Simulation summary

[PBEsol] MgSeO3·3H2O (space group No. 198): compression modulus = 29 GPa
[r2SCAN+rVV10] Ag8Hg3HfSn3TcTe8Se8 (space group C2): compression modulus = 25 GPa